When Rh3CuZn4 in Cmcm is calculated with r²SCAN, the volume is 13.2 Å³ per atom. When Na₂AuCoO₄ in Pm, monoclinic is calculated with HSE06, the theoretical band gap is 3.57 eV. We ran SevenNet-0 (machine-learned potential) on Y₃PdNiCuIn₃ in P6̄, hexagonal and found that its elastic constant C44 is 17.66 GPa, its Poisson's ratio (Hill average) is 0.417, its longitudinal speed of sound in a polycrystal is 3.707 km/s, its transverse speed of sound in a polycrystal is 1.397 km/s and its elastic Debye temperature is 170.5 K. We ran PET-OMat-S (machine-learned potential) on La₂Sb in I4/mmm, tetragonal (biaxially strained by +2.4% in the (001) plane) and found that its energy relative to the unstrained cell is 8.610 meV/atom and its mean in-plane stress, positive in tension is 1.669 GPa. When KIrTe2 in P-3m1 is calculated with r²SCAN, the hole mass (harmonic mean over directions) is 1.269 m_e, the shear modulus (Hill average) is 30.30 GPa, the Young's modulus (Hill average) is 75.86 GPa, the elastic constant C11 is 117.4 GPa and the elastic constant C12 is 37.81 GPa. When Sr₄AuZn₃ in Pmm2, orthorhombic (biaxially strained by -2% in the (001) plane) is calculated with r²SCAN, the volume is 30.4 Å³ per atom. When Hg₂Sn₂AsSb₃ in C2, monoclinic is calculated with PET-OMAD-S (machine-learned potential) (remark: without LO-TO splitting), the highest zone-center phonon frequency is 203 cm⁻¹. When HfTa₂CrC₃ in R3m, rhombohedral is calculated with MS0, the net magnetic moment is 0.28 μB per atom. We ran PBEsol on Ag₂HgGeSe₂Te₂ in P1, triclinic and found that its energy relative to the Fmm2 order is 37.20 meV/atom. We ran HSE06 on Al₂ZnSnN₄ in Pm, monoclinic and found that its theoretical band gap is 2.09 eV. We ran PBEsol on WNi₇ in Fm3̄m, cubic (+2.4% strain applied along the [111] axis) (remark: doubtful) and found that its net magnetic moment is 0.07 μB per atom. When Cs₂Ca₂PAs in P2₁/m, monoclinic is calculated with MACE-MPA-0 (machine-learned potential), the energy relative to the P4mm order is 0.103 meV/atom.